First-principles data

Compound, System, Functional, EA [eV]
YZnPS, nanosheet, HLE17, 6.0